Calculated properties

r2SCAN-D4/SMD//B3LYP-D4 predicts that Si–N bond cleavage in the silicon nitride cluster model Si(NH2)3-NHSiH3 by HF with acetic acid in aqueous solution (3 further explicit waters, etchant at 1 mol/L, its parts already together, an alternative to the lowest path found, associative path) (remark: this method missed its lab check; ωB97M-V's Si-N barriers are far below those from measured etch rates) has a Gibbs free energy barrier at 25 °C (largest rise from the reactants or any preceding minimum) of 53.5 kJ/mol.